Simulation summary

According to DFT-r2SCAN, Th segregated at the Σ9 (114)[11̄0] symmetric tilt grain boundary in fcc Ir (solute swapped for an Ir atom 0.6 Å from the plane of the boundary, one per 1.25 nm² of boundary area) (remark: this method missed its lab check) has a segregation energy from a substitutional site in bulk Ir (negative if bound) of -2.34 eV.